Simulation summary

Al3Zr (I4/mmm), antisite disorder, D023 structure, long-range order parameter 0.74, where 1 is ordered and 0 random by r²SCAN on PBEsol geometries => density of states at the Fermi level 0.37 states/(eV atom), energy above the perfect crystal 0.162 eV/atom
MoSi₂ (I4/mmm), anti-site disordering, long-range order parameter 0.50, where 1 is ordered and 0 random by LDA on PBEsol geometries (remark: run without spin, though such a defect may be magnetic; the lattice partly rebuilt itself on relaxing; a cell changed shape, which a film might not allow) => density of states at the Fermi level 0.38 states/(eV atom), energy above the perfect crystal 0.437 eV/atom
ZrSi₂ (Cmcm), randomly located silicon vacancy defects (V_Si), 2.9 per 100 lattice sites, or 4% of the Si sites by PBEsol => density of states at the Fermi level 0.23 states/(eV atom)
Ta (Im3̄m), nitrogen atoms inserted at random interstitial positions, 12.0 per 100 lattice sites by LDA on PBEsol geometries => density of states at the Fermi level 0.87 states/(eV atom)
TiN (Fm3̄m), freestanding (100) thin film (t = 2.33 nm), 11 atomic layers by r2SCAN => density of states at the Fermi level 0.382 states/(eV atom)
HfSi (Pnma), randomly located silicon vacancy defects (V_Si), 6.2 per 100 lattice sites, or 12% of the Si sites by PBEsol => density of states at the Fermi level 0.52 states/(eV atom)
WC (P-6m2), free-standing 0.85 nm diameter [2-1-10] nanowire, 16 atoms per repeat, as W8C8 by PBEsol on rescaled r²SCAN geometries (remark: functionals differ widely on its moments; its moments gain little, and may vanish with more k-points) => density of states at the Fermi level 0.558 states/(eV atom)
IrAl (Pm3̄m), random distribution of Cu on the Al sublattice, 11.8 per 100 lattice sites, or 24% of the Al sites by LDA on PBEsol geometries => density of states at the Fermi level 0.31 states/(eV atom)
HfN (Fm3̄m), random distribution of H on the N sublattice, 2.9 per 100 lattice sites, or 6% of the N sites by PBEsol => density of states at the Fermi level 0.31 states/(eV atom)
Pd₂Si (P6̄2m), random distribution of Pd on the Si sublattice, 5.8 per 100 lattice sites, or 17% of the Si sites by PBEsol (remark: many defects may have changed form on relaxing) => density of states at the Fermi level 0.39 states/(eV atom)
Al (Fm3̄m), isolated [110] nanowire with a diameter of 0.66 nm, made, 6 atoms per repeat by RPBE on rescaled r²SCAN geometries => density of states at the Fermi level 0.640 states/(eV atom)
TaN (P6̄m2), freestanding (112̄0) thin film (t = 0.73 nm), 5 atomic layers by PBEsol on rescaled r²SCAN geometries (remark: functionals differ widely on its moments) => density of states at the Fermi level 0.390 states/(eV atom)
TaAs (I4₁md), isolated [100] nanowire with a diameter of 0.8 nm, made, 10 atoms per repeat, as Ta5As5 by RPBE on rescaled r²SCAN geometries => density of states at the Fermi level 0.186 states/(eV atom)
TiAl (P4/mmm), free-standing 0.45 nm diameter [001] nanowire, indices of the four-atom cell, 4 atoms per repeat, as Al2Ti2 by r2SCAN (remark: magnetic here, unlike the bulk, perhaps spuriously) => density of states at the Fermi level 0.420 states/(eV atom)
Ru₂Si (Pnma), isolated [100] nanowire with a diameter of 0.43 nm, made, 6 atoms per repeat, as Ru4Si2 by r2SCAN (remark: magnetic here, unlike the bulk, perhaps spuriously) => density of states at the Fermi level 0.381 states/(eV atom)
CuAl (C2/m), random distribution of Cu on the Al sublattice, 12.0 per 100 lattice sites, or 24% of the Al sites by r²SCAN on PBEsol geometries (remark: a cell changed shape, which a film might not allow) => density of states at the Fermi level 0.25 states/(eV atom)